N at the Σ5 (310)/[001] symmetric tilt GB in body-centred cubic W, lowest-energy site, one solute atom per 0.79 nm² by r²SCAN → closest N-W separation at the solute atom 1.98 Å, Bader charge of the N solute -1.54 e, atomic volume of the N solute (Voronoi) 10.8 Å^3